Computed values

1. a free-standing (001) film of 6 cation layers cut from polar orthorhombic (Pca21) Hf0.5Zr0.5O2, polar axis c, Hf and Zr in alternate planes, with 3 H2O taken up on each face per 26 Å² cell, faces named by its polarization as cut: HSE06 on r2SCAN+rVV10 geometries (remark: not checked against measurements) total energy of the corresponding bulk phase relative to the bulk m-phase (P21/c) 67.1 meV per cation
2. unsupported 3-cation-layer HfO₂ (101) slab cleaved from the centrosymmetric orthorhombic Pbcn phase, indexed on a 4.9 × 5.7 × 5.2 Å cell, bare: LDA on r2SCAN+rVV10 geometries (remark: not checked against measurements) total energy of the corresponding bulk phase relative to the bulk m-phase (P21/c) 184.9 meV per cation
3. slab model of the orthorhombic Pca21 ZrO₂ (001) surface (free-standing, 6 cation layers), polar axis c, with 1 × (O replaced by 2 F) on each face per 27 Å² cell, faces named by its polarization as cut: r2SCAN on r2SCAN+rVV10 geometries (remark: not checked against measurements) total energy of the corresponding bulk phase relative to the bulk m-phase (P21/c) 50.0 meV per cation